DFT results

Q: What does PBE+U give for CoCO3 in R-3c (-1.5% uniaxial strain along [0001])?
A: The net moment is 0.00 μB per atom.